DFT results

At the HSEsol level, orthorhombic hafnium monoboride (HfB) (Cmcm) shows a calculated band gap of 0.00 eV. In the lab, HfB (cubic, Fm-3m) shows a band gap of 0 eV (a metal, no gap).
At the HSE06 level, silver at the tungsten position in monoclinic tungsten diphosphide (WP$_{2}$) (C2/m) (1 out of 12) shows a ΔE$_{sub}$ of 3.82 eV.